## La$_2$Rh$_3$Zn (R$\bar{3}$m, no. 166)
r2SCAN results
a-axis lattice constant: 5.731 angstrom
lattice constant c: 11.97 angstrom

## H$_2$NiC$_2$N$_4$ (Pnnm, no. 58), $\mathrm{Bi_{Ni}}$, 1 out of 4
r2SCAN results
a-axis lattice constant: 6.868 angstrom
lattice parameter b: 8.670 angstrom
lattice constant c: 3.352 angstrom
mean dopant–neighbour distance over the 6 closest atoms: 2.448 angstrom
per-atom volume change ΔV/V$_0$: 10.04 %

## In$_5$Ga$_2$Sb$_7$ (F222, no. 22), $\mathrm{Hg_{In}}$ (site 3 of 3), 1 out of 15
r2SCAN results
a-axis lattice constant: 3.187 angstrom
lattice parameter b: 8.113 angstrom
lattice constant c: 57.09 angstrom
mean dopant–neighbour distance over the 6 closest atoms: 3.061 angstrom
per-atom volume change ΔV/V$_0$: -0.354 %

## Sr$_2$Au$_3$Ag (Cm, no. 8)
r2SCAN results
a-axis lattice constant: 11.15 angstrom
lattice parameter b: 4.761 angstrom
lattice constant c: 7.592 angstrom

## Sr4Sn3Si (Pmm2)
r2SCAN results
a-axis lattice constant: 4.427 angstrom
lattice parameter b: 5.030 angstrom
lattice constant c: 11.91 angstrom
mass density: 4.599 g/cm³
avg. NN distance r$_{NN}$: 3.126 angstrom
mean interatomic distance between silicon and its 2 nearest neighbouring atoms: 2.780 angstrom

## gamma-TiAl (P4/mmm, no. 123), vanadium-for-Ti substitution, 1 out of 16
r2SCAN results
a-axis lattice constant: 2.802 angstrom
lattice constant c: 4.058 angstrom
mean dopant–neighbour distance over the 12 closest atoms: 2.796 angstrom
per-atom volume change ΔV/V$_0$: -0.802 %

## TiO2-II (Pbcn), Sc substituting for Ti, 1 in 16
PBEsol results
a-axis lattice constant: 4.552 angstrom
lattice parameter b: 5.511 angstrom
lattice constant c: 4.911 angstrom
mean dopant–neighbour distance over the 6 closest atoms: 2.074 angstrom
per-atom volume change ΔV/V$_0$: 1.276 %

## 2H-MoSe$_2$, $\mathrm{Ge_{Mo}}$, 1 out of 8
r2SCAN+D3(BJ) results
a-axis lattice constant: 3.364 angstrom
lattice constant c: 12.86 angstrom
mean dopant–neighbour distance over the 6 closest atoms: 2.585 angstrom
per-atom volume change ΔV/V$_0$: 2.586 %

## MgZrPd2 (P4/mmm)
r2SCAN results
a-axis lattice constant: 3.265 angstrom
lattice constant c: 6.562 angstrom

## hexagonal LiO (P63/mmc), Au substituting for Li (site 2 of 2), 6.25% Au
HSE06 results
a-axis lattice constant: 3.214 angstrom
lattice constant c: 7.886 angstrom
mean dopant–neighbour distance over the 6 closest atoms: 2.377 angstrom
per-atom volume change ΔV/V$_0$: 13.24 %

## NiZnAs (F$\bar{4}$3m, no. 216), $\mathrm{Al_{Zn}}$, 1 out of 8
r2SCAN results
a-axis lattice constant: 5.615 angstrom
mean dopant–neighbour distance over the 4 closest atoms: 2.395 angstrom
per-atom volume change ΔV/V$_0$: 0.100 %

## HgZnC$_4$N$_4$Se$_4$ (P1, no. 1)
HSE06 results
a-axis lattice constant: 11.35 angstrom
lattice constant c: 5.365 angstrom